Calculated properties

compound; system; method; remark; result
amorphous Si3N4 with 4.3 NH2 and 4.3 NH per nm²; "etch step (*N)2SiF2 + H2O(g) → (*N)SiF2(OH) + *NH (H2O breaking the Si-N back bond; once the site has reacted with 1 HF), at the Si that starts bonded to F at 1.59, F at 1.61, N at 1.73 and N at 1.75 Å, whose 1.73 Å bond breaks, 1.16 nm² cell"; r2SCAN+rVV10; "its edge-sharing tetrahedra may be unusually reactive; one patch of a glass that a learned potential made; one site of one small amorphous model; the surface is metastable, as it has a lower form"; dipole change Δμ per cell along the outward surface normal (adsorbed-product state minus starting surface) -0.01 e Å
otherwise hydrogen-covered, 2×1-reconstructed (001) surface of silicon; "reaction SnCl2(g) → SnCl2* (addition to dangling bonds; the Sn atom bridges the two sites) at the two atoms of one dimer (bare Si and bare Si), 2.36 nm² supercell"; r2SCAN+rVV10; -; change in the cell's outward dipole (with the products adsorbed, from the surface before the step) -0.48 e Å
Cl/Si₀.₅Ge₀.₅(100)-(2×1) at a coverage of one Cl on each dimer atom; etch step (*Ge)(*Si)(*SiCl)GeCl + HCl(g) → (*Ge)(*Si)GeCl2 + *SiHCl (HCl breaking the Ge-Si dimer bond), at the Ge that starts bonded to Cl at 2.16, Si at 2.41, Si at 2.47 and Ge at 2.44 Å, whose 2.47 Å bond breaks, 1.22 nm² cell; r2SCAN+rVV10; one random arrangement of the alloy; "change in the slab's outward dipole per simulation cell on going from the unreacted surface to the saddle point -0.01 e Å; Hirshfeld partial charge on the reacting germanium in the transition state 0.18 e; Hirshfeld partial charge on the reacting silicon in the transition state 0.07 e; Hirshfeld partial charge on the reacting chlorine in the transition state -0.06 e; Hirshfeld partial charge on the reacting hydrogen in the transition state 0.00 e; dipole change Δμ per cell along the outward surface normal (adsorbed-product state minus starting surface) -0.01 e Å"
α-cristobalite SiO2(101) with 4.9 single silanols per nm²; etch step (*O)Si(CH3)3 + HF(g) + NH3(g) → *OH + NH3(g) + SiF(CH3)3(g) (HF breaking the last Si-O back bond, with NH3 as the proton's relay), 1.63 nm² cell; r2SCAN+rVV10; "other bonds change too; the saddle covers only a later part of the step"; change in the slab's outward dipole per simulation cell on going from the unreacted surface to the saddle point -0.04 e Å
AlN(0001), with three F for every four top Al atoms; etch step *AlF + HF(g) → *AlF-F + H (on 1 N) (HF splitting its H-F bond), 1.00 nm² cell, site where one nitrogen atom initially has bonds of 1.91, 1.91, 1.91 and 1.91 Å to aluminum; r2SCAN+rVV10; "the polar slab has an unscreened field; the saddle covers only a later part of the step"; change in the slab's outward dipole per simulation cell on going from the unreacted surface to the saddle point 0.23 e Å
Ge(111), with one Cl on each top Ge atom; etch step (*Ge)3GeCl + H2O(g) → (*Ge)3Ge(OH) + HCl(g) (H2O replacing Cl), 1.25 nm² cell; r2SCAN+rVV10; -; "change in the slab's outward dipole per simulation cell on going from the unreacted surface to the saddle point -0.02 e Å; Hirshfeld partial charge on the reacting germanium in the transition state 0.17 e; Hirshfeld partial charge on the reacting chlorine in the transition state -0.22 e; Hirshfeld partial charge on the reacting oxygen in the transition state -0.19 e; Hirshfeld partial charge on the reacting hydrogen in the transition state 0.07 e; dipole moment change Δμ_z per cell (z pointing out of the surface, after minus before the step, any volatile product removed) 0.04 e Å"